First-principles data

DFT-r2SCAN gives mode I cleavage on (0001) in MoC [P-6m2, #187] (WC-type, cleaved between atomic layers 1.41 Å apart to give Mo- and C-terminated surfaces) a dangling-bond density of the as-cut surface of 40.9 per nm² and a longitudinal modulus along the plane normal of 900 GPa. DFT-HSE06 predicts that substitutional Re on the Nb site (Re_Nb) in B-Nb2O5 [C2/c, #15] (remark: spin-orbit coupling matters here, and is left out; less sure for a partly filled d or f shell; a charge may not be stable; the host's gap is unsure) has a transition level ε(+/0) measured from the VBM of 2.88 eV, a transition level ε(+/0) measured down from the CBM of 1.20 eV, a transition level ε(0/-) measured from the VBM of 2.97 eV and a transition level ε(0/-) measured down from the CBM of 1.11 eV. DD-r2SCAN predicts that the Ge-O pair (Ge_Al–O_i) in alpha-Al2O3 [R-3c, #167] (ground-state configuration in each charge state) (remark: the pair may not be bound; not checked against measurements) has a V_rel (q = +1, EF = VBM) of 9.1 Å^3, a charge-state +1 relaxation volume, Fermi level pinned to the conduction band edge of 17.1 Å^3, a sensitivity of the defect formation energy to biaxial tensile strain in the (001) plane, charge state +1, electron chemical potential at the VBM of -186 meV/%, a strain derivative of the defect formation energy for uniaxial stress along [100] (tensile strain positive), charge state +1, EF at the VBM, minimum over defect orientations of -88 meV/% and a strain coefficient of the formation energy (tension positive) for uniaxial loading along [100] with free lateral relaxation, most positive over orientations, charge +1, Fermi level at EV of -25 meV/%. LAK on r2SCAN geometries predicts that an O atom (bonded to 1 In and 3 Zn; 3.54 Å from the defect) at interstitial H (charge -1; as a hydroxyl; nearest metals Zn at 2.5 Å, Zn at 2.7 Å, In at 2.8 Å, Zn at 2.8 Å and In at 3.1 Å) in amorphous In-Zn-O with In:Zn = 1:2 (remark: such values missed their lab check; a learned potential made the glass; it may ionize in a larger cell; metals trap two of the electrons, and in HSE06 such forms are almost never as stable as charge +1; includes a lasting rearrangement of the glass) has a C_Q(¹⁷O) of -1.52 MHz. rev-vdW-DF2 gives ring-closed C(CHCH3)CHCHCHCH adsorbed on the aluminum-terminated (10-11) face of Ni2Al3 (remark: this method missed its lab check) a chemisorption or physisorption energy (negative if bound) of -2.86 eV and an E_form using CH4 gas and H2 gas as references of 5.42 eV. r2SCAN + T-matrix and Boltzmann transport predicts that a substitutional Er impurity in diamond-cubic Ge (Er relaxes away from the ideal site, net defect charge +1, phonon scattering by carriers not included) (remark: this method missed its lab check on dopants that give free carriers; rough, as it's largely extrapolated to long waves; rough, as its electronic state depends on the k-points; sensitive to a small gap between the defect's levels; its structure depends on the supercell's size) has a κph (T = 300 K, n_def = 1 × 10²¹ cm⁻³) of 7.72 W/(m·K). r2SCAN+rVV10 predicts that zinc blende AlN with Mg on 6.25% of the cation sites and compensating vacancies on 2.08% of the N sites (stress-free, one quasi-random Al45Mg3N47 cell) has an effective number of nearest neighbors of Al of 3.9, a mean bond length of aluminum atoms of 1.889 Å, an effective number of nearest neighbors of Mg of 3.3, a mean bond length of magnesium atoms of 1.991 Å, an effective number of nearest neighbors of N of 4.0 and a mean bond length of nitrogen atoms of 1.893 Å. ωB97X-D3(BJ) gives gaseous Ru(OSiF(OSiH3)2)Cp(CO)2 a permanent dipole moment of 5.90 D. ωB97M-V//ωB97X-D3(BJ) predicts that the gas-phase ion-pair formation e⁻ + Pt(CO)3(CNMe) → Pt(CO)2(CNMe)⁻ + CO⁺ + e⁻ (CNMe: methyl isocyanide) (remark: not checked against measurements) has a thermochemical onset at 0 K of 14.16 eV. rev-vdW-DF2 gives the reaction SiH3CH3* → SiH2CH3* + H* on Ru/Si-terminated CsCl-type RuSi(110) precovered with 14.4 Si per nm² (0.97 nm² cell) a stretched Si-H bond length in the TS geometry (bond breaking) of 1.67 Å, a ν‡ (magnitude of the imaginary frequency, fixed slab) of 266 cm⁻¹, a net Bader charge on the adsorbate in the activated complex of -0.24 e and a ZPE correction to the forward barrier of -0.06 eV. DFT-r2SCAN predicts that Cu on Ta's site in ferroelectric LiTaO3 [R3c] has a minimum Cu–O interatomic distance in charge state -4 of 2.07 Å and an off-centre displacement of the Cu atom at charge -4 of 0.07 Å. LAK with a full core hole on r2SCAN geometries predicts that an O atom (neighbours Ga at 1.83 Å (which has 4 O), Ga at 1.87 Å (4 O), Zn at 2.06 Å (4 O)) in amorphous InGaZnO4 of low density (4.75 g/cm³) (defect-free, quenched sample 5, 1 eV broadening, energy scale calibrated to ZnO's measured peak) (remark: such values missed their lab check; a learned potential made the glass) has an O K-edge XANES onset energy at σ = 0.25 Mb of 532.13 eV, a spectral centroid Ec of the oxygen K-edge absorption in the range 528 to 548 eV of 538.38 eV, a photon energy of the 1st of 2 absorption maxima at the oxygen K edge of 535.1 eV and an O K-edge absorption peak energy (2nd of 2 peaks) of 540.0 eV. TASK gives H_i point defect near the interface of a-Al2O3 on a-SiO2 (3.6 Å from interface 1 in a-SiO2, bonded to 1 O for q = +1 and to 1 Si for q = -1) (remark: one site in one model; its depth differs with its charge; the same calculation in HSE06 missed its lab check) a spacing of the (q/q−1) and (q+1/q) charge transition levels, U_eff = ε(q/q−1) − ε(q+1/q), at q = 0 of -2.50 eV. DFT-PBEsol gives monoclinic (P21/c) Hf0.75Zr0.25O2 with Ge on 6.25% of the cation sites (stress-free, one quasi-random Hf23Zr7Ge2O64 cell) a mean static k value at fixed strain of 18.9, a minimum principal value of the static relative permittivity tensor at fixed strain of 15.9, an intermediate principal static dielectric constant (strain-clamped) of 19.3 and a largest eigenvalue of the static dielectric tensor at fixed strain of 21.5. r2SCAN ΔSCF on r2SCAN+rVV10 geometries predicts that a surface O atom (bonded to Hf, and to Hf of the adsorbate; 0.1 Å above the adsorbate-free surface's top heavy atom) beside reacted Hf(NEt2)4 (turned into C16H41HfN4 (with H from the slab, on O)) on hydroxylated m-HfO2(-111) with terminal and bridging OH coverages of 2.3 and 2.3 nm⁻² (surface coverage 0.57 nm⁻²) (remark: its lab check passed, but had no case like this; other products may be lower) has an O 1s core-level binding energy (CLBE, from the surface's pre-adsorption vacuum level, aligned to one measured peak) of 533.96 eV, a ΔBE(O 1s) vs. the substrate peak of -1.24 eV, an O 1s CLS in the initial-state approximation, relative to the substrate peak of -1.21 eV and an O 1s core-level shift from the substrate line (final-state part only) of -0.03 eV. DFT-r2SCAN predicts that an O atom (bonded to 2 Ga and 1 Zn; 2.96 Å from the defect) at an O vacancy (charge 0; the missing O was bonded to 2 Ga and 1 Zn; nearest metals Ga at 1.6 Å, Zn at 1.7 Å, Ga at 2.8 Å, Zn at 3.0 Å and Ga at 3.2 Å) in amorphous Ga-Zn-O with Ga:Zn = 1:1 (remark: such values missed their lab check; a learned potential made the glass) has a C_Q(¹⁷O) of 5.00 MHz and a η (EFG) of 0.49.